Simulation summary

Crystal	Case	Theory	Remark	Result
silicon at the Σ3 (111) coherent twin boundary with a [1-10] tilt axis in fcc copper	substituting for Cu, 6.02 solute atoms per nm²	r2SCAN	the solute's site lies off the boundary plane	shortest Si-Cu distance 2.52 Å; Bader charge of the Si solute 0.07 e; expansion normal to the boundary, relative to the clean one -0.01 Å
Si substituting for Cu at the (112)[1-10] symmetric tilt grain boundary in θ-CuAl<sub>2</sub>	1.21 solute atoms per nm²	r2SCAN	may include another fault beside the boundary; a lower structure may exist; the solute's site lies off the boundary plane	shortest Si-Cu distance 2.37 Å; shortest Si-Al distance 2.55 Å; expansion normal to the boundary, relative to the clean one 0.06 Å